| formula | symmetry | system | functional | remark | result |
|---|---|---|---|---|---|
| monoclinic CaMnSi<sub>2</sub>O<sub>6</sub>(010) | C2/c | - | r2SCAN+U | - | surface energy 0.96 J/m² |
| LaPSe4 | P21/m | - | rev-vdW-DF2 | - | energy of formation -0.89 eV per atom |
| Mn3Al2Ge | C2/m | - | DFT (r2SCAN) | - | energy of formation -0.25 eV per atom |
| Ca2Nb5O9 | P4/mmm | - | DFT (r2SCAN) | - | density 5.63 g/cm³; energy above competing phases 134 meV/atom; cohesive energy 6.57 eV/atom; states at Fermi level 0.15 per eV per atom |
| orthorhombic Ti<sub>3</sub>SiN | Cmcm | point defect Cd<sub>i</sub> | DFT (r2SCAN) | with the framework broken | binding energy of one added Cd atom -7.15 eV |
| monoclinic Y<sub>3</sub>C | C2/m | - | optB86b-vdW | - | volume 24.9 Å³ per atom |
| orthorhombic La<sub>3</sub>GaSe<sub>2</sub> | Immm | - | r2SCAN+rVV10 | - | net moment 0.00 μB per atom |
| triclinic Hf<sub>7</sub>ZrO<sub>16</sub> | P1 | - | hybrid DFT (HSE06) | - | calculated band gap 5.91 eV |